mBEEF run on 1T-TiTe2 (P-3m1), -3% biaxial strain in the (11-20) plane, other dimensions held finished: DOS within ~0.2 eV of EF = 0.415 states/eV per atom, avg. Fermi velocity vF = 4.607 10⁵ m/s
DFT-HSE06 run on pyrite-type SiN₂, [001] axis strained by +2.4%, remaining dimensions unchanged finished: calculated lowest direct bandgap = 7.222 eV, E(ε) − E(0) = 9.413 meV per atom, uniaxial stress (tension positive) = 17.29 GPa
DFT-r2SCAN run on K2Ga2O2TeS (Pmm2) finished: DOS within ~0.2 eV of EF = 0.155 states/eV per atom
DFT (LDA) run on Ba5Bi2OSe (P4/mmm) finished: calculated band gap Eg = 0.40 eV